Simulation summary

Within DFT-r2SCAN, the Ta4Sr5O15(10-10) surface (P-3c1, No. 165) (top layer O, then Sr2TaO2, from the bulk band edges) is found to have an ionization energy of 6.0 eV.

Within r²SCAN with HSE06 band edges, a phosphorus vacancy defect in MgSiAsP (I2_12_12_1, No. 24) (in the growth that favours it most) (remark: further charges may be stable) is found to have a formation energy with Fermi level in mid gap of 2.77 eV.

Within DFT-r2SCAN, the (10-11) surface of ZrCo3B2 (R-3m) (ending in half a plane of Co over 2 B) is found to have a tensile surface stress averaged over directions of 2.9 N/m.

Within DFT-r2SCAN, the Sn2CoFe(100) surface (P2/m, No. 10) (top layer a half layer of Fe, then Co) is found to have a moment within spheres of topmost atoms (Fe) of 2.90 μB.